Computed values

Calculations on CdCu2SiTe4 (space group Ama2, no. 40) (+2.25% shear strain between [100] and [010]) with HSE06 yield a theoretical band gap of 1.2 eV. With PBEsol, we obtain for InAu2Zr3 (space group P4/mmm, no. 123) (+2% uniaxial strain along [001]) a theoretical band gap of 0.0 eV.